At the r2SCAN meta-GGA level, a Ga atom (bonded to 5 O; 3.76 Å from the defect) at an O vacancy holding two H (charge 0; as two H on metals; the missing O was bonded to 2 In and 1 Ga; nearest metals Ga at 1.9 Å, In at 2.0 Å, In at 2.5 Å, Zn at 3.1 Å and Ga at 3.4 Å) in non-crystalline InGaZnO4 formed by cooling at 3 kelvin per picosecond (remark: such values missed their lab check; a learned potential made the glass) shows a quadrupole coupling C_Q of ⁷¹Ga of 19.3 MHz and a field-gradient asymmetry η of 0.64.